We ran HISS on antimony-site silicon (SiSb) in PdPtSb<sub>2</sub> (P-3m1, #164) (sublattice concentration 1/18) and found that its density of states within about 0.4 eV of the Fermi level is 0.325 states/eV per atom.
We ran rev-vdW-DF2 on Co<sub>8</sub>RhTa<sub>3</sub> (P2/m, #10) and found that its density of states within about 0.4 eV of the Fermi level is 1.032 states/eV per atom.